When a lattice vacancy (V_Co) in hcp cobalt is calculated with RPBE (remark: this method missed its lab check), the P_min, lowest principal value of the elastic dipole tensor Pij (P > 0 for expansion) is -4.1 eV, the median of the three elastic dipole tensor eigenvalues (positive when the crystal tends to expand) is -4.1 eV and the largest eigenvalue of the defect force-dipole tensor (positive when the defect expands the lattice) is -3.2 eV. When an In atom (bonded to 6 O; 3.75 Å from the defect) at interstitial H (charge -1; as H on metal; nearest metals Zn at 1.6 Å, In at 2.0 Å, Zn at 2.8 Å, Zn at 3.5 Å and Zn at 3.6 Å) in amorphous multicomponent oxide with In, Ga and Zn cations in a mole ratio of 2:1:2 is calculated with r2SCAN (remark: such values missed their lab check, which had only other elements; a learned potential made the glass; usually not the lowest form at this charge), the C_Q(¹¹⁵In) is 301 MHz and the EFG tensor asymmetry is 0.52. We ran r2SCAN on Cl on O's site in amorphous InGaZnO4 (cooled at 3 K/ps) (at an O site originally bonded to Ga at 1.85 Å, Zn at 1.96 Å, In at 2.16 Å, In at 2.38 Å, Fermi level at the conduction band minimum, against ½Cl2 and ½O2) (remark: a learned potential made the glass; not checked against measurements; one site in one model) and found that its formation energy of the defect in the +1 charge state is 2.78 eV and its formation energy of the defect in the -1 charge state is 4.60 eV. We ran B2GP-PLYP-D3(BJ)//ωB97X-D3(BJ) on the gas-phase ion-pair formation e⁻ + Hf(vinyl)(OMe)3 → Hf(OMe)3⁺ + C2H3⁻ + e⁻ (remark: not checked against measurements) and found that its thermochemical reaction threshold ΔE(0 K) is 9.07 eV. When interstitial Ti in beta-Ga2O3 (C2/m) (in the lowest form on its migration path) is calculated with HSE06 (remark: a rival form or path lies close; not checked against measurements), the lowest principal value of the force dipole tensor at defect charge q = +4, Fermi level at the top of the valence band (positive when it dilates the crystal) is 1.2 eV, the median eigenvalue of Pij for q = +4 and EF = Ev (positive = lattice expansion) is 19.6 eV and the largest principal elastic dipole component, q = +4, Fermi level referenced to and set at the VBM (positive sign for lattice dilation) is 28.8 eV. When the etch step (*Ge)(*GeCl)(*Si)SiCl + Cl2(g) → (*Ge)(*Si)SiCl2 + *GeCl2 (Cl2 breaking the Si-Ge dimer bond) on Si0.5Ge0.5(100)(2×1) with one Cl per dimer atom (simulation cell with a 1.22 nm² cross-section parallel to the surface) is calculated with rev-vdW-DF2//r2SCAN+rVV10 (remark: r2SCAN+rVV10 missed its lab check on barriers; a lower path may exist; one random arrangement of the alloy), the activation energy Ea, referenced to the adsorbed state is 0.93 eV, the TS energy relative to separated reactants is 0.74 eV, the reverse reaction barrier is 2.31 eV and the effective activation energy Ea,eff (largest uphill climb from any state to a later one) is 0.93 eV. We ran RPBE//rev-vdW-DF2 on the elementary step Al(CH3)3* + ScCl3* → Al(CH3)3Cl* + ScCl2* on Al/Sc-terminated Al3Sc(111) (remark: this method puts whole depositions too far uphill; an adsorbate has partly split) and found that its reaction energy at infinite separation of the adsorbed species is 0.95 eV. We ran transition-state theory on optB88-vdW//r2SCAN+rVV10 on the reaction Hf(NMe2)4 → C8H23HfN4* + H* (by C-H scission; Hf(NMe2)4 = tetrakis(dimethylamido)hafnium) at a full inhibitor layer of butanethiol (bound by BuSH → C4H9S* + ½ H2; 5.7 per nm²), less one molecule per cell, on bare Ru(0001) (1.57 nm² cell, gas at 10 Pa) (remark: not checked against measurements; a product has no bond to the surface, and might desorb; an unconfirmed saddle; with estimated vibrations) and found that its base-10 logarithm of the reverse rate coefficient in s⁻¹ at 250 °C is 3.5. When the aqueous equilibrium [Au(H2O)4]³⁺ + C2H8N2 ⇌ [Au(C2H8N2)(H2O)2]³⁺ + 2 H2O (ligand, in any protonation state: ethylenediamine) is calculated with r2SCAN-D4/SMD//B3LYP-D4 with 12 explicit outer waters (remark: the same calculation in ωB97M-V/SMD missed its lab check; the method's mean absolute error on like measurements is 1.9 log units; a structure keeps a stray imaginary mode), the log K for binding at 25 °C is 28.1. We ran harmonic transition-state theory on r2SCAN+rVV10//rev-vdW-DF2 on the reaction NH* → H* + N* on Mo(321) (remark: the same calculation in rev-vdW-DF2 missed its lab check on barriers) and found that its decadic logarithm of the forward rate coefficient in s⁻¹ at 200 °C is 3.4, its decadic logarithm of the forward rate coefficient in s⁻¹ at 300 °C is 5.1, its decadic logarithm of the forward rate coefficient in s⁻¹ at 400 °C is 6.3 and its log10 of the reverse rate coefficient in s⁻¹ per surface site at 300 °C, for unit coverages of the reacting species is 1.4. We ran r2SCAN on hcp Pb (P63/mmc) (remark: not checked against measurements; the lattice has imaginary phonons at 295 K in one or more functionals) and found that its Pb s-state weight in the summed PDOS at EF is 11 %, its Pb p-orbital share of the PDOS at EF is 87 % and its Pb d-state weight in the summed PDOS at EF is 2 %. We ran rev-vdW-DF2 on Ta-substituted hexagonal MoSi2(10-11) (one Mo site, 2.4 Å below the Si-terminated surface) (remark: this method missed its lab check on pure metals) and found that its energy to replace one molybdenum atom with tantalum using the elemental solids as reservoirs is 0.28 eV and its solute segregation energy (zero at the corresponding site 4.6 Å deep, negative where this site is more stable) is 0.20 eV. We ran rev-vdW-DF2 with HSE06 band edges on a substitutional bismuth impurity (Bi_Si) in silicon (Si) (each chemical potential set to the energy per atom of the pure element) (remark: not checked against measurements) and found that its formation energy with the Fermi level at midgap is 1.52 eV and its most stable charge state with the Fermi level at midgap is 1 e. When gaseous Al(CH2SiMe3)Cl2 (name: dichloro(trimethylsilylmethyl)aluminium) is calculated with ωB97M-V without VV10//ωB97X-D3(BJ), the dipole moment μ is 2.80 D. We ran a collision-limit estimate on ωB97M(2)//PBE0-D3(BJ) on the gas-phase reaction AuI → Au + I (remark: not checked against measurements) and found that its log10 of the upper-bound first-order rate constant (s⁻¹) in the high-pressure limit at 200 °C is -10.9, its log10 of the upper-bound first-order rate constant (s⁻¹) in the high-pressure limit at 300 °C is -6.5 and its log10 of the upper-bound first-order rate constant (s⁻¹) in the high-pressure limit at 400 °C is -3.4. We ran LDA on cubic rocksalt (B1) GaN with zinc and zirconium substituting 12.5% and 12.5% of the cations, respectively (relaxed lattice parameters and positions (zero stress), one Ga36Zn6Zr6N48 SQS, no configurational averaging) (remark: the same calculation in r2SCAN+rVV10 missed its lab check) and found that its energy difference from the wurtzite phase, E − E_wurtzite is 575.1 meV per formula unit. When a surface Hf atom (bonded to 4 O and 2 F, and to O of the adsorbate; 0.9 Å below the adsorbate-free surface's top heavy atom) beside intact adsorbed MoO2Cl2 on F-terminated monoclinic HfO2(001) (7.6 bridging F/nm²) (surface coverage 0.95 nm⁻²) is calculated with PBEsol ΔSCF on r2SCAN+rVV10 geometries (remark: its lab check passed, but had no case like this; one of several forms of this termination; the surface is metastable, as it has a lower form; partly dissociated, with a bond stretched by over 18%; less sure for a transition metal in a compound), the Hf 4f7/2 core-level shift with respect to the substrate line is 0.09 eV. When the polar Pca2₁ phase of Hf0.5Zr0.5O2 with 6.25 cat.% Sr and compensating vacancies on 3.12% of O sites ((111) epitaxial film, 0% biaxial strain, alloy modeled by one Hf15Zr15Sr2O62 SQS) is calculated with r2SCAN+rVV10, the average QTAIM atomic charge of Sr is 1.60 e, the average QTAIM atomic charge of Hf is 2.72 e, the average QTAIM atomic charge of Zr is 2.68 e and the average QTAIM atomic charge of O is -1.36 e. We ran r2SCAN ΔSCF on amorphous In-Ga-Zn oxide (In:Ga:Zn = 3:1:1) (defect-free, quenched sample 3) (remark: such values missed their lab check; a learned potential made the glass) and found that its offset of the average oxygen 1s minus indium 3d binding-energy difference from the crystalline In2O3 value is 0.03 eV, its average O 1s − Ga 2p core-level binding energy difference minus that of crystalline β-Ga2O3 is -0.43 eV and its offset of the average oxygen 1s minus zinc 2p binding-energy difference from the crystalline ZnO value is -0.46 eV. We ran PBEsol on r2SCAN+rVV10 geometries on a perovskite cell of 4 SrTiO3 units with 1 of its titanium atoms replaced by hafnium ((001) film coherently strained to LaNiO3, space group P4, pseudocubic axes with a ≤ b) (remark: not checked against measurements; for one orientation of the dopants) and found that its average titanium Born charge along a is 6.94 e, its mean Born charge of titanium in the b direction is 6.94 e, its mean cc component of the Born effective charge tensor of Ti is 5.46 e, its average oxygen Born charge along a is -3.09 e, its mean Born charge of oxygen in the b direction is -3.09 e and its mean cc component of the Born effective charge tensor of O is -2.76 e. We ran HSE06 on fluorine incorporated in place of oxygen in an amorphous In-Zn-O network (In-to-Zn ratio of 1 to 1) (O position, pre-defect bond distances (Å): 1.96 (Zn), 2.09 (In), 2.14 (In), 2.22 (Zn)) (remark: a learned potential made the glass; not checked against measurements; one site in one model; includes a lasting rearrangement of the glass) and found that its transition level (+/−) below Ec is -1.28 eV. We ran HSE06 on r2SCAN+rVV10 geometries on hafnium-doped, cation-deficient AlN, hexagonal BN-like polymorph with planarity enforced, 18.8% dopant and 6.25% compensating vacancies on cation sites (relaxed lattice parameters and positions (zero stress), one Al36Hf9N48 SQS, no configurational averaging) (remark: not checked against measurements) and found that its valence band offset relative to the wurtzite phase (anion-aligned) is 0.32 eV and its lowest unoccupied level relative to that of the wurtzite phase, aligned at the anions is -0.30 eV. When dissociative electron capture by gaseous CoF(CO) to give Co(CO) + F⁻ is calculated with B2GP-PLYP-D3(BJ)//ωB97X-D3(BJ) (remark: not checked against measurements), the thermochemical reaction threshold ΔE(0 K) is 2.45 eV. We ran r2SCAN on HSE06 geometries on the complex formed by a substitutional boron impurity at the silicon site and a substitutional arsenic impurity at the silicon site (B_Si–As_Si) in low quartz (silicon dioxide) (charge -1, spin 1/2, about C1 symmetry, nucleus: B with 4 O at 1.45 to 1.49 Å, part of the defect, 2.9 Å from the atom with the most spin) (remark: this charge is never the stable one) and found that its ¹¹B quadrupolar coupling constant CQ is -0.31 MHz and its local spin population from Voronoi analysis is -0.003 electrons.